Computed values

## FeCo2Ni4 (R3m), (11-20) surface, 3.7 Å film
DFT-PBEsol results
DOS within ~0.2 eV of EF: 1.351 states/eV per atom
spin polarization ratio near the Fermi energy: -76.70 %
maximum atom-resolved spin moment: 2.921 μ_B

## orthorhombic zirconium titanium tungsten nitride ZrTi₂WN₂ (Amm2)
DFT (LDA) results
DOS within ~0.2 eV of EF: 0.566 states/eV per atom